Simulation summary

According to r2SCAN, an H that isn't a hydroxyl's at an O vacancy holding two H (charge +1; with a neutral H atom or a hole on O) in amorphous InGaZnO4 (remark: not checked against measurements; a learned potential made the glass; such forms are almost never the stable ones; some sites aren't minima in HSE06; most sites ionize in HSE06) has a mean ¹H Fermi contact hyperfine coupling across 10 sites of 484 MHz, an A_iso(¹H) (min. of 10 sites) of 5 MHz, a maximum isotropic ¹H hyperfine coupling constant over 10 sites of 861 MHz, a variability (1 SD) of the Fermi contact term of the ¹H hyperfine interaction across 10 sites of 315 MHz, an isotropic ¹H hyperfine coupling (mean over the 4 sites where it's bonded to 1 In and 1 Zn) of 522 MHz and an isotropic ¹H hyperfine coupling (mean over the 4 sites where it's bonded to 2 Zn) of 509 MHz.